Sc2HfIn3 intermetallic [P4/mmm] by HSE12s -> theoretical energy gap 0.00 eV